Simulation summary

PBEsol ΔSCF on r2SCAN geometries gives N on P's site next to S on P's site in zinc-blende GaP (F-43m) (charge +1, atom: N with 4 Ga at 2.02 to 2.08 Å, part of the defect) (remark: such values missed their lab check; one k-point can split like atoms by about 0.3 eV) a N 1s core-level binding energy shift relative to substitutional N on the P site in charge state 0 of 0.33 eV.

r2SCAN ΔSCF on r2SCAN+rVV10 geometries gives an N atom (bonded to 2 C and W, and to Ta of the surface; one of 2 alike) of intact adsorbed W(NtBu)2(NMe2)2 on bare cubic TaN(100), distorted (coverage 0.65 per nm²) (remark: not checked against measurements; the thin slab distorts; the surface is metastable, as it has a lower form; the slab is probably too thin, so it may be 0.4 eV off; at best metastable, as a reacted form is lower; a bond of the surface opens) a core-level N 1s binding-energy shift (relative to N bonded to 2 C and W in gaseous W(NtBu)2(NMe2)2, after adding the adsorbate-free surface's work function) of -1.01 eV, an initial-state part of the N 1s shift (relative to N bonded to 2 C and W in gaseous W(NtBu)2(NMe2)2, after adding the adsorbate-free surface's work function) of 0.77 eV and a final-state (screening) part of the N 1s shift (relative to N bonded to 2 C and W in gaseous W(NtBu)2(NMe2)2, after adding the adsorbate-free surface's work function) of -1.78 eV.

HSE06 ΔSCF on r2SCAN+rVV10 geometries predicts that an N atom (bonded to 2 C, and to Hf of the surface) of intact adsorbed pyridine on hydroxylated monoclinic HfO2(-111), with 2.3 terminal OH, 2.3 bridging OH and 2.3 H2O per nm² (coverage 0.76 per nm²) (remark: not checked against measurements) has a ΔBE(N 1s) relative to N bonded to 2 C in gaseous pyridine of 0.37 eV.

r2SCAN ΔSCF on r2SCAN+rVV10 geometries predicts that an N atom (bonded to 2 C and Ti; one of 2 alike) of intact adsorbed Ti(NMe2)4 on Mo(110) slab with a p(2×1) array of O adatoms in threefold-coordinated hollows (½ monolayer) (adsorbed at an areal density of 0.89/nm²) (remark: not checked against measurements; at best metastable, as a reacted form is lower) has a N 1s BE shift vs. N bonded to 2 C and Ti in Ti(NMe2)4(g) (adsorbate-free surface WF added) of 0.09 eV, an initial-state part of the N 1s shift (relative to N bonded to 2 C and Ti in gaseous Ti(NMe2)4, after adding the adsorbate-free surface's work function) of 1.81 eV and a final-state (screening) part of the N 1s shift (relative to N bonded to 2 C and Ti in gaseous Ti(NMe2)4, after adding the adsorbate-free surface's work function) of -1.72 eV.

PBEsol ΔSCF on r2SCAN+rVV10 geometries gives an N atom (in H3N2; bonded to 2 H and N, and to Cu of the surface) of the adsorbed product of the step N2H4 → NHNH2* + H* (N2H4 dissociates at a bond to H) on bare Cu(111) (coverage 1.14 per nm²) (remark: not checked against measurements; the product may have lower forms) a N 1s binding energy shift with respect to N bound to 2 H and another N in gaseous N₂H₄ (adsorbate-free surface's work function added) of -0.82 eV.

HSE06 ΔSCF on r2SCAN+rVV10 geometries gives an N atom (bonded to 2 C and Zr) of intact adsorbed Zr(NEtMe)4 on bare β-Si3N4(0001) (coverage 0.67 per nm²) (remark: not checked against measurements; the surface is metastable, as it has a lower form; partly dissociated, with a bond stretched by over 18%) a N 1s CLS vs. N bonded to 2 C and Zr in gaseous tetrakis(ethylmethylamido)zirconium(IV) of 0.67 eV.

PBEsol ΔSCF on r2SCAN+rVV10 geometries gives an N atom (in C9H24N3Zr; bonded to 2 C and Zr) of the adsorbed product of the step Zr(NEtMe)4 → Zr(NEtMe)3* + NEtMe* on TiN(100) (clean surface) (adsorbed at an areal density of 0.86/nm²) (remark: not checked against measurements; the product may have lower forms; the hole is probably overscreened in this small cell) a core-level N 1s binding-energy shift (relative to N bonded to 2 C and Zr in gaseous Zr(NEtMe)4, after adding the adsorbate-free surface's work function) of -1.05 eV.

PBEsol ΔSCF on r2SCAN geometries gives the titanium–nitrogen complex (Ti(Zr)–N(O)) in m-ZrO₂ (charge +3, on the O site with 3 Zr at 2.05 to 2.16 Å, atom: N with 2 O at 1.44 to 1.46 Å, 1 Ti at 1.99 Å and 2 Zr at 2.49 to 2.84 Å, part of the defect) (remark: such values missed their lab check) a N 1s core-level binding energy shift relative to substitutional N on the O site in charge state -1 of 6.10 eV.

HSE06 ΔSCF on r2SCAN+rVV10 geometries gives an N atom (in C4H13N2OSn; bonded to 2 C and Sn; accepting an H bond from O) of the adsorbed product of the step O-Sn(NMe2)3* + H2O → O-Sn(NMe2)2(OH)* + HNMe2 (earlier: Sn(NMe2)4 binds at O-H and loses NMe2 as HNMe2) on hydroxyl-terminated bixbyite In₂O₃(111) with 3.4 bridging OH groups per square nanometer (adsorbed at an areal density of 0.56/nm²) (remark: not checked against measurements; the product may have lower forms) a ΔE_B(N 1s) vs. gas-phase Sn[N(CH3)2]4 (N bonded to 2 C and Sn) of -0.69 eV.

HSE06 ΔSCF gives an N atom (bonded to 1 Si at 1.83 Å and 3 Ga at 1.93 to 1.96 Å; 3.1 Å from the defect's centre; 0.7 Å into the GaN from the interface at the N face (000-1) of GaN) at an N dangling bond (backed by three Ga) with O in place of the N (charge 0; 1.1 Å into the GaN from the interface at the N face (000-1) of GaN) in a stack of SiO₂/GaN (polar faces) (remark: atoms' shifts narrowly missed their lab check; one small model of the interface) a N 1s core-level shift relative to the same atom in the defect-free structure of 0.10 eV.

PBEsol ΔSCF on HSE06 geometries gives an N atom (bonded to 3 Si at 1.72 to 1.74 Å; 2.5 Å from the defect's centre; 3.2 Å into the amorphous Si3N4 from the interface) at an N dangling bond (backed by two Si) with Se in place of the N (charge 0; 5.6 Å into the amorphous Si3N4 from the interface) in a stack of SiO₂ on the Si₃N₄ substrate (remark: atoms' shifts narrowly missed their lab check; one small model of the interface) a N 1s binding energy shift relative to the average inside the defect-free amorphous Si₃N₄ of -0.42 eV, an initial-state part of ΔE_B(N 1s) w.r.t. the mean E_B of interior sites in amorphous Si₃N₄ with the defect absent of -0.49 eV and a screening contribution to the N 1s binding-energy shift with respect to the average inside the a-Si₃N₄ without the defect of 0.07 eV.

HSE06 ΔSCF on r2SCAN+rVV10 geometries gives an N atom (in F4H3N2W; bonded to 2 H, N and W) of the adsorbed product of the step O-WF5* + N2H4 → O-WF4(NHNH2)* + HF (earlier: WF6 binds at O-H and loses F as HF) on α-cristobalite SiO2(101) with 4.9 single silanols per nm² (coverage 0.61 per nm²) (remark: not checked against measurements; the product may have lower forms) a N 1s XPS chemical shift referenced to the N atom bonded to N and 2 H in the free N₂H₄ molecule of 1.82 eV.

RPBE ΔSCF on r2SCAN+rVV10 geometries predicts that an N atom (in C8H24N4Ta; bonded to 2 C and Ta, and to Ru of the surface; one of 3 alike) of the adsorbed product of the step Ta(NMe2)5 → Ta(NMe2)4* + NMe2* on bare Ru(0001) slab (adsorbed at an areal density of 0.99/nm²) (remark: not checked against measurements; the product may have lower forms) has a core-level N 1s binding-energy shift (relative to N bonded to 2 C and Ta in gaseous Ta(NMe2)5, a mean over 5 such atoms, after adding the adsorbate-free surface's work function) of 1.09 eV.

PBEsol ΔSCF on r2SCAN+rVV10 geometries predicts that an N atom (in C8H24N4Ta; bonded to 2 C and Ta; N-C 1.44 Å, N-Ta 2.06 Å) of reacted Ta(NMe2)5 (split into C8H24N4Ta (on Rh) and C2H6N (on Rh)) on bare Rh(111) slab (adsorbed at an areal density of 1.01/nm²) (remark: not checked against measurements; other products may be lower; the hole is probably overscreened in this small cell; a charge-transfer final state, so the main line may lie higher) has a core-level N 1s binding-energy shift (relative to N bonded to 2 C and Ta in gaseous Ta(NMe2)5, a mean over 5 such atoms, after adding the adsorbate-free surface's work function) of 0.31 eV.

PBEsol ΔSCF on r2SCAN+rVV10 geometries gives an N atom (bonded to 2 C and Zr, and to Al of the surface; one of 2 alike) of intact adsorbed ZrCp(NMe2)3 on bare Al(111) slab (adsorbed at an areal density of 0.91/nm²) (remark: not checked against measurements; partly dissociated, with a bond stretched by over 18%) a core-level N 1s binding-energy shift (relative to N bonded to 2 C and Zr in gaseous ZrCp(NMe2)3, a mean over 3 such atoms, after adding the adsorbate-free surface's work function) of -0.14 eV.

HSE06 ΔSCF gives an N atom (bonded to 2 Si at 1.73 to 1.77 Å and 1 Ga at 1.92 Å; 2.5 Å from the defect's centre; 1.2 Å into the amorphous Si3N4 from the interface at the Ga face (0001) of GaN) at an N vacancy (charge -1; 3.4 Å into the amorphous Si3N4 from the interface at the Ga face (0001) of GaN) in a stack of Si3N4 on the polar faces of GaN (remark: atoms' shifts narrowly missed their lab check; one small model of the interface) a N 1s core-level shift relative to the same atom in the defect-free structure of -0.38 eV.